HfGe₂SiO₈ (space group Pm, monoclinic) | HSE06@PBE | calculated band gap Eg: 3.78 eV